spinel CdLu2Se4 by r²SCAN+rVV10 -> volumetric mass density 6.80 g/cm^3, formation energy with respect to competing phases -5 meV per atom, crystal binding energy relative to isolated atoms 4.75 eV/atom [experimental value: density = 6.7 g/cm³ (spinel)]